{"formula": "ScCd₂ intermetallic", "sg": "Fd3̄m", "xc": "GGA-PBEsol", "formation energy [eV per atom]": -0.20}
{"formula": "Al₂Ge₄O₁₁", "sg": "P1̄", "xc": "PBEsol+D3(BJ)", "remark": "doubtful: it includes the strain energy of another functional's geometry", "formation energy [eV per atom]": -2.03}